crystal & symmetry & case & functional & remark & result \\
\hline
rutile germanium oxide & - & $\mathrm{Al_{Ge}}$–$\mathrm{N_{O}}$, C1-symmetric defect with net charge +4 & r²SCAN & the defect has a further local mode, which wasn't calculated; further local modes may be missing & mean distance from N to 2 O neighbours (for the defect's N) 1.269 Å; mean distance from Al to 3 O neighbours (for the defect's Al) 1.731 Å; net spin moment 0 μB \\
rutile stannic oxide & No. 136 & $\mathrm{Al_{Sn}}$–$\mathrm{N_{O}}$, C1-symmetric defect with net charge +4 & HSE06 at r2SCAN's lattice & the defect has a further local mode, which wasn't calculated & mean distance from N to 2 O neighbours (for the defect's N) 1.250 Å; mean distance from Al to 3 O neighbours (for the defect's Al) 1.759 Å \\
HfO2 & Pca21 & Mg on Hf's site next to N on O's site, charge +3, at a 3-fold site of O, C1 symmetry & RPBE at r2SCAN's lattice & - & mean distance from N to 2 O neighbours (for the defect's N) 1.282 Å \\